DFT results

Compound  Case  Theory  Remark  Result
gaseous AlH(OH2)  name: aquahydridoaluminium  CCSD(T)//ωB97X-D3(BJ)  not checked against measurements; a structure keeps a stray imaginary mode  vertical ionization energy 7.15 eV; adiabatic ionization energy 6.86 eV; adiabatic electron affinity (the anion is in loosely held pieces) 0.22 eV
gaseous ZnCl(OH)  name: chloro(hydroxo)zinc  B2GP-PLYP-D3(BJ)//ωB97X-D3(BJ)  not checked against measurements  vertical ionization energy 11.43 eV; adiabatic ionization energy 11.14 eV; adiabatic electron affinity 0.66 eV; anion vertical detachment energy 2.09 eV
gaseous Te(SiMe3)  name: (trimethylsilyl)tellurium  PBE0-D3(BJ)//ωB97X-D3(BJ)  not checked against measurements  vertical ionization energy 8.08 eV; adiabatic ionization energy 7.88 eV; vertical electron affinity 1.97 eV; adiabatic electron affinity 2.12 eV; anion vertical detachment energy 2.28 eV
gaseous Ir(C2H4)(CO)  name: carbonyl(ethylene)iridium  ωB97M-V//ωB97X-D3(BJ)  not checked against measurements  vertical ionization energy 7.87 eV; adiabatic ionization energy 7.76 eV